DFT results

When intermetallic SrSc4Au5 (P4/mmm) is calculated with r²SCAN, the V/N is 20.7 Å³ per atom.